Formula  Case  Functional  Remark  Result
reaction Ru(C2H5)Cp(CO)2* + O* → Ru(CH3CH)Cp(CO)2* + OH* on Ru(0001) precovered with 7.5 O per nm²  1.59 nm² of surface per periodic cell  harmonic transition-state theory on RPBE//rev-vdW-DF2  an adsorbed state may be short-lived; may be too fast, as any rise to the separated fragments isn't counted  log10 of the forward rate constant in s⁻¹ at 200 °C, per site at unit coverages 0.0; log10 of the forward rate constant in s⁻¹ at 300 °C, per site at unit coverages 2.2; log10 of the forward rate constant in s⁻¹ at 400 °C, per site at unit coverages 3.8
the reaction C2H2* + O* → CHC* + OH* on Mo(110)  -  harmonic transition-state theory on RPBE//rev-vdW-DF2  -  log10 of the forward rate constant in s⁻¹ at 200 °C, per site at unit coverages -4.8; log10 of the forward rate constant in s⁻¹ at 300 °C, per site at unit coverages -1.7; log10 of the forward rate constant in s⁻¹ at 400 °C, per site at unit coverages 0.5; common logarithm of the rate constant of the back reaction in s⁻¹ per site, at 300 °C and unit coverages 8.0
CH₃CH₂OH(ads) → CH₃CHOH(ads) + H(ads) on Rh(111) at a Cl precoverage of 6.0 nm⁻²  1.01 nm² of surface per periodic cell  harmonic transition-state theory on RPBE//rev-vdW-DF2  -  log₁₀ of the forward rate constant k_f (s⁻¹) at 200 °C 1.6; log₁₀ of the forward rate constant k_f (s⁻¹) at 300 °C 3.4; log₁₀ of the forward rate constant k_f (s⁻¹) at 400 °C 4.7; common logarithm of the rate constant of the back reaction in s⁻¹ per site, at 300 °C and unit coverages 9.7
bond scission of adsorbed SiFCH₃ that gives CH₃* and SiF* on Si-terminated WSi₂(112) with the tetragonal crystal structure  -  harmonic transition-state theory on RPBE//rev-vdW-DF2  -  log₁₀ of the forward rate constant k_f (s⁻¹) at 200 °C -0.8; log₁₀ of the forward rate constant k_f (s⁻¹) at 300 °C 1.5; log₁₀ of the forward rate constant k_f (s⁻¹) at 400 °C 3.2
the reaction O2* → 2 O* on Ir(111) precovered with 1.9 CH2CHCH2 per nm²  1.03 nm² cell  harmonic transition-state theory on rev-vdW-DF2  this method missed its lab check on clean surfaces' barriers  log₁₀ of the forward rate constant k_f (s⁻¹) at 200 °C 12.2; log₁₀ of the forward rate constant k_f (s⁻¹) at 300 °C 12.4; log₁₀ of the forward rate constant k_f (s⁻¹) at 400 °C 12.5; common logarithm of the rate constant of the back reaction in s⁻¹ per site, at 300 °C and unit coverages -6.5
Ta(HF)(NH)F₄(ads) → Ta(NH)F₄(ads) + HF(ads) on ε-TaN(101̄1) (N termination)  -  harmonic transition-state theory on rev-vdW-DF2  this method missed its lab check on barriers; a bond is so stretched that an adsorbate may be little more than its pieces; freeing the products takes more than this barrier; no saddle was found on the path; a reactant or product has no intact minimum  log₁₀ of the forward rate constant k_f (s⁻¹) at 200 °C 13.0; log₁₀ of the forward rate constant k_f (s⁻¹) at 300 °C 13.1; log₁₀ of the forward rate constant k_f (s⁻¹) at 400 °C 13.1
the reaction Ti(CH3CH(CH2)CH3)(CH3)Cl2* → Ti(CH3)Cl2* + CH3CH(CH2)CH3* on Al-terminated Al3Ti(110)  -  harmonic transition-state theory on r2SCAN+rVV10//rev-vdW-DF2  the same calculation in rev-vdW-DF2 missed its lab check on barriers  log₁₀ of the forward rate constant k_f (s⁻¹) at 200 °C 8.6; log₁₀ of the forward rate constant k_f (s⁻¹) at 300 °C 9.5; log₁₀ of the forward rate constant k_f (s⁻¹) at 400 °C 10.2
conversion of surface-bound Me-amd and N₂H₄ into surface-bound HMe-amd and NH₂NH on copper (111)  HMe-amd: N,N'-dimethylacetamidine, Me-amd: N,N'-dimethylacetamidinate  harmonic transition-state theory on RPBE//rev-vdW-DF2  -  log10 of the forward rate constant in s⁻¹ at 200 °C, per site at unit coverages 3.5; log10 of the forward rate constant in s⁻¹ at 300 °C, per site at unit coverages 4.8; log10 of the forward rate constant in s⁻¹ at 400 °C, per site at unit coverages 5.7; common logarithm of the rate constant of the back reaction in s⁻¹ per site, at 300 °C and unit coverages 7.4